Calculated properties

- α-cristobalite SiO2(101) with 4.9 Q3 silanols (single Si-OH) per nm², reaction O-Si(OEt)3* + H2O + H2O → O-Si(OH)(OEt)2* + EtOH + H2O (co-reactant's ligand exchange; following O-H* + Si(OEt)4 → O-Si(OEt)3* + EtOH; the grafted Si is bonded to one O of the surface), 1.63 nm² simulation cell: transition-state theory on rev-vdW-DF2//r²SCAN+rVV10 (remark: r2SCAN+rVV10 missed its lab check on barriers; a lower path may exist) log10[k(100 °C)/s⁻¹], starting from the adsorbed state -6.5, log10[k(200 °C)/s⁻¹], starting from the adsorbed state -2.7, log10[k(300 °C)/s⁻¹], starting from the adsorbed state -0.3, log10[k(400 °C)/s⁻¹], starting from the adsorbed state 1.4
- amorphous Si3N4 with 4.3 NH2 and 4.3 NH per nm², etch step (*N)2(*NH)Si(NH2) + HF(g) + H2O(g) → (*N)(*NH)SiF(NH2) + *NH + H2O(g) (HF breaking the Si-N back bond (to *N), with H2O as the proton's relay), at the Si that starts bonded to N at 1.71, N at 1.71, N at 1.81 and N at 1.85 Å, whose 1.81 Å bond breaks, 1.16 nm² cell: transition-state theory on HSE06-D3(BJ)//r²SCAN+rVV10 (remark: r2SCAN+rVV10 missed its lab check on barriers; a lower path may exist; its edge-sharing tetrahedra may be unusually reactive; one patch of a glass that a learned potential made; one site of one small amorphous model; the surface is metastable, as it has a lower form) log base 10 of the per-second reaction rate constant of the adsorbed species at 25 °C -11.8, log base 10 of the per-second reaction rate constant of the adsorbed species at 250 °C -1.3, log base 10 of the per-second reaction rate constant of the adsorbed species at 600 °C 4.3